rearranged form of fluorinated α-Al2O3(1-102), with terminal F and bridging F, after adsorbing 4.9 HF per nm², removal of one surface atom as H2O(g), 1.22 nm² cell
functional: RPBE//r²SCAN+rVV10
remark: not checked against measurements; a rebuilt layer, which a real surface needn't reach; an upper bound
removal energy (at the easiest site found, with any ligands taken from the surface): 1.50 eV

O-substituted ZrN(100) (1.2 N per nm² replaced, starting from the bare surface), removal of one surface atom as NO(g), 0.84 nm² slab cell
functional: r²SCAN+rVV10
remark: not checked against measurements; an upper bound
removal energy (at the easiest site found, with any ligands taken from the surface): 10.41 eV

H-covered GaAs(110) at a coverage of 3.0 H atoms/nm², starting from the clean surface, removal of one surface atom as AsH3(g), 1.35 nm² slab cell
functional: r²SCAN+rVV10
remark: not checked against measurements; an upper bound
removal energy (at the easiest site found, with any ligands taken from the surface): 2.78 eV

initially bare rutile TiO2(110) surface at HBr coverage of 5.2 nm⁻², removal of one surface atom as TiBr4(g), 1.15 nm² slab cell
functional: r²SCAN+rVV10
remark: not checked against measurements; a rebuilt layer, which a real surface needn't reach; an upper bound; sensitive to the slab's thickness
removal energy (at the easiest site found, with any ligands taken from the surface): 3.73 eV

initially bare Si(111), with adatoms and rest atoms (2×2), after adsorbing 5.2 Cl per nm², removal of one surface atom as SiCl2(g), 1.53 nm² cell
functional: rev-vdW-DF2//r²SCAN+rVV10
remark: not checked against measurements; a rebuilt layer, which a real surface needn't reach; an upper bound
removal energy (at the easiest site found, with any ligands taken from the surface): 3.17 eV

hydrogen-terminated diamond(100) (2×1), a single H on every dimer atom, after 2.0 HCl per nm² have adsorbed, removal of one surface atom as CCl2(g), 1.01 nm² slab cell
functional: rev-vdW-DF2//r²SCAN+rVV10
remark: not checked against measurements; a rebuilt layer, which a real surface needn't reach; an upper bound
removal energy (at the easiest site found, with any ligands taken from the surface): 5.97 eV

HCl/Ge(100) at a coverage of 6.3 HCl per nm², starting from the clean p(2×2) buckled-dimer surface, removal of one surface atom as GeCl4(g), 1.28 nm² slab cell
functional: HSE06//r²SCAN+rVV10
remark: not checked against measurements; a rebuilt layer, which a real surface needn't reach; an upper bound
removal energy (at the easiest site found, with any ligands taken from the surface): 3.06 eV

(11-20) face of 4H-SiC, initially bare, after adsorbing 0.9 HBr per square nanometre, removal of one surface atom as SiBr(g), 1.07 nm² slab cell
functional: RPBE//r²SCAN+rVV10
remark: not checked against measurements; an upper bound
removal energy (at the easiest site found, with any ligands taken from the surface): 7.16 eV

Cl-adsorbed Ru(10-10) (θ = 6.5 Cl/nm², initially adsorbate-free surface), removal of one surface atom as RuCl4(g), 0.92 nm² slab cell
functional: rev-vdW-DF2//r²SCAN+rVV10
remark: not checked against measurements; an upper bound; its electronic state is in doubt; r2SCAN+rVV10's magnetism here may be an artefact
removal energy (at the easiest site found, with any ligands taken from the surface): 9.05 eV

F-adsorbed Pd(111) (θ = 22.9 F/nm², initially adsorbate-free surface), removal of one surface atom as Pd(g), 0.79 nm² slab cell
functional: RPBE//r²SCAN+rVV10
remark: not checked against measurements; a rebuilt layer, which a real surface needn't reach; an upper bound; its electronic state is in doubt; r2SCAN+rVV10's magnetism here may be an artefact
removal energy (at the easiest site found, with any ligands taken from the surface): 2.70 eV

initially clean GaN(10-10) with 1.0 nm⁻² of N replaced, each by 3 F, removal of one surface atom as GaF3(g), 0.99 nm² slab cell
functional: rev-vdW-DF2//r²SCAN+rVV10
remark: not checked against measurements; an upper bound
removal energy (at the easiest site found, with any ligands taken from the surface): 5.80 eV

α-quartz SiO2(10-10) with 7.6 vicinal silanols per nm², after adsorbing 6.1 HF per nm², removal of one surface atom as H2O(g), 1.31 nm² slab cell
functional: HSE06//r²SCAN+rVV10
remark: not checked against measurements; an upper bound
removal energy (at the easiest site found, with any ligands taken from the surface): 0.55 eV